Computed values

Task: estimate the r2SCAN result for the neutral tantalum vacancy (site 1 of 3) in Mo1 Ta5 (P4/mmm) (cell size N_atoms = 24).
Answer: DOS near EF (about ±0.4 eV) 1.111 states/eV per atom

Q: What does mBEEF give for a copper atom occupying a zinc lattice site in Mg3 O4 Zn1 (C2/c) (on 1 of 4 sublattice sites)?
A: The calculated width of the largest electronic gap close to EF is 2.240 eV and the calculated occupied-unoccupied gap is 0.650 eV.